First-principles data

With r²SCAN+rVV10, we obtain for the band of the O-H stretch of hydrogen-bonded OH bonded to Si (one mode per cell) at the reacting site after the step O-H* + HfCp(NMe2)3 → O-Hf(NMe2)3* + CpH on α-cristobalite SiO2(101) with 4.9 single silanols per nm² (1.6 nm² cell) (remark: such values missed their lab check in r2SCAN+rVV10; the product may have lower forms) a harmonic wavenumber of 2592 cm-1 and a harmonic wavenumber with D in place of H of 1907 cm-1.